Simulation summary

Y7Cu16CoO32 in P1, triclinic / r2SCAN+U / mean atomic volume: 10.7 Å3/atom
CePt4B in P6/mmm, hexagonal, (10-10) surface / DFT (r2SCAN) / surface energy: 1.57 J/m²
KCu2NbS4 in Ama2, orthorhombic / an optimally tuned hybrid with spin-orbit coupling / calculated energy band gap: 3.28 eV
Ca2Pd5Cu5 in Pmmm / DFT (r2SCAN) / shear modulus μ: 50 GPa / Young's modulus: 131 GPa
Ba3Ga4O9 in P-1, triclinic / an estimate of Ce³⁺'s light (r2SCAN+U ΔSCF and a learned potential's force constants) / estimated Ce³⁺ Stokes shift: 0.63 eV / predicted full width at half maximum of each of the two Ce³⁺ emission sub-bands at 300 K: 318 meV
Cd2NiTeO6 in P2_1/c, monoclinic / hybrid DFT (HSE06) / calculated energy band gap: 2.89 eV
V6O13 in C2/m, monoclinic / r2SCAN+U+rVV10 / formation energy per atom: -2.39 eV/atom; vs measured: formation enthalpy -4455 kJ/mol
ScZn2Ge2 in Cmcm, orthorhombic / DFT (r2SCAN) / formation energy per atom: -0.35 eV/atom
LiBaAs in P-6m2, hexagonal, (20-21) surface / r2SCAN+rVV10 (remark: may be polar) / surface energy: 0.75 J/m²
Ti3VGa2N2 in P3m1, (10-10) surface / RPBE / O adsorption energy (RPBE): -1.751 eV
Li6Cu7 in R-3m, rhombohedral, (0001) surface / DFT (r2SCAN) / molecular H2O adsorption energy (DFT, r2SCAN): -0.91 eV
Fe3GaSi2 in P6/mmm, hexagonal / DFT (r2SCAN) / surface energy of the most stable facet and termination: 1.37 J/m² / work function of the most stable termination of the lowest-energy surface: 4.78 eV